{"formula": "Gd1 P1 S1", "sg": "Pnma, no. 62", "xc": "r²SCAN", "mean Bader charge (Gd) [e]": 1.85, "mean Bader charge (P) [e]": -0.56, "mean Bader charge (S) [e]": -1.29}
{"formula": "WMo8", "sg": "I4/mmm", "xc": "r²SCAN", "mean Bader charge (W) [e]": -0.14, "mean Bader charge (Mo) [e]": 0.02}
{"formula": "Co1 Mg1 Pt1 Zr1", "sg": "F-43m, no. 216", "xc": "r²SCAN", "mean Bader charge (Mg) [e]": 1.59, "mean Bader charge (Zr) [e]": 1.63, "mean Bader charge (Co) [e]": -0.80, "mean Bader charge (Pt) [e]": -2.41}
{"formula": "Al3 Cu2 La3", "sg": "Cmcm, no. 63", "xc": "r²SCAN", "mean Bader charge (La) [e]": 1.15, "mean Bader charge (Cu) [e]": -1.37, "mean Bader charge (Al) [e]": -0.23}
{"formula": "Cu1 Ga2 La3", "sg": "Pnma, no. 62", "xc": "r²SCAN", "mean Bader charge (La) [e]": 1.20, "mean Bader charge (Cu) [e]": -0.81, "mean Bader charge (Ga) [e]": -1.39}
{"formula": "Nb1 Se4 V1", "sg": "P-6m2, no. 187", "xc": "r2SCAN+rVV10", "mean Bader charge (Nb) [e]": 1.51, "mean Bader charge (V) [e]": 1.38, "mean Bader charge (Se) [e]": -0.72}
{"formula": "Co1 Cu6 O8", "sg": "Fm-3m, no. 225", "xc": "r2SCAN+U", "mean Bader charge (Cu) [e]": 1.14, "mean Bader charge (Co) [e]": 1.45, "mean Bader charge (O) [e]": -1.04}
{"formula": "SrRh2Sn", "sg": "P63/mmc", "xc": "r²SCAN", "mean Bader charge (Sr) [e]": 1.39, "mean Bader charge (Rh) [e]": -0.80, "mean Bader charge (Sn) [e]": 0.21}
{"formula": "Cr1 Ge1 O1 S1", "sg": "Imm2, no. 44", "xc": "r2SCAN+rVV10", "mean Bader charge (Cr) [e]": 1.35, "mean Bader charge (Ge) [e]": 0.96, "mean Bader charge (O) [e]": -1.26, "mean Bader charge (S) [e]": -1.05}
{"formula": "Ca2 Rh1 Zn2", "sg": "Immm, no. 71", "xc": "r²SCAN", "mean Bader charge (Ca) [e]": 1.33, "mean Bader charge (Rh) [e]": -1.58, "mean Bader charge (Zn) [e]": -0.54}
{"formula": "Ag1 Au2 Zn2", "sg": "C2/m, no. 12", "xc": "r²SCAN", "mean Bader charge (Ag) [e]": 0.05, "mean Bader charge (Au) [e]": -0.55, "mean Bader charge (Zn) [e]": 0.53}
{"formula": "Ga1 Ge1 K1 O4", "sg": "P31c, no. 159", "xc": "r²SCAN", "mean Bader charge (K) [e]": 0.88, "mean Bader charge (Ga) [e]": 1.98, "mean Bader charge (Ge) [e]": 2.50, "mean Bader charge (O) [e]": -1.34}
{"formula": "B2 Mg2 Rh5 Sn1", "sg": "P4/mbm, no. 127", "xc": "r²SCAN", "mean Bader charge (Mg) [e]": 1.64, "mean Bader charge (Rh) [e]": -0.76, "mean Bader charge (Sn) [e]": 0.57, "mean Bader charge (B) [e]": -0.03}
{"formula": "Cr3 Nb2 Si1", "sg": "R-3m, no. 166", "xc": "r²SCAN", "mean Bader charge (Nb) [e]": 0.79, "mean Bader charge (Cr) [e]": -0.15, "mean Bader charge (Si) [e]": -1.12}
{"formula": "Cs2 Ni3 Te4", "sg": "Fmmm, no. 69", "xc": "r2SCAN+rVV10", "mean Bader charge (Cs) [e]": 0.75, "mean Bader charge (Ni) [e]": 0.06, "mean Bader charge (Te) [e]": -0.42}
{"formula": "HoFe2Si2", "sg": "I4/mmm", "xc": "r²SCAN", "mean Bader charge (Ho) [e]": 1.58, "mean Bader charge (Fe) [e]": 0.04, "mean Bader charge (Si) [e]": -0.83}